First-principles data

## In2W3O12 in Pbcn
HSE06 hybrid DFT results
calculated bandgap energy: 6.20 eV

## tetragonal Zn3Au5 in P4/mmm, #123
HSE06 hybrid DFT results
calculated bandgap energy: 0.00 eV

## cubic AlPdZrLi in F-43m, #216
HSEsol results
calculated bandgap energy: 1.09 eV

## cubic Ta2BaKO6 in Fm-3m, #225
HSE06 hybrid DFT results
calculated bandgap energy: 0.00 eV

## rhombohedral ordered In0.5Ga0.25Al0.25P in R3m, #160
PBE0 results
calculated bandgap energy: 2.38 eV
experiment: In0.5Ga0.25Al0.25P (alloy, F-43m): band gap = 2.25 eV (disordered alloy, at direct-indirect crossover composition)

## tetragonal Al4PtNiCo4Ir2Ti4 in I-42m, #121, +2% uniaxial deformation along [001], cell otherwise fixed
DFT (PBEsol) results
calculated bandgap energy: 0.00 eV

## orthorhombic RhNb in Pmma, #51
HSEsol results
calculated bandgap energy: 0.00 eV
experiment: RhNb (L1_0, P4/mmm): band gap = 0 eV (a metal, no gap)

## monoclinic ordered In0.5Ga0.5As0.75Sb0.25 in Cm, #8
r2SCAN meta-GGA results
calculated bandgap energy: 0.00 eV

## theta-Al2O3
HSE06 hybrid DFT results
calculated bandgap energy: 6.59 eV
experiment: band gap = 7.4 eV (θ)

## double perovskite YNaCs2Br6
PBE0@PBE results
calculated bandgap energy: 6.46 eV

## MnMoCo6Ga4 in I4/mmm
PBEsol+DMFT results
calculated bandgap energy: 0.00 eV

## tetragonal WAs in P4/nmm, #129, lattice fixed to that of WSi
HSE06 hybrid DFT results
calculated bandgap energy: 0.00 eV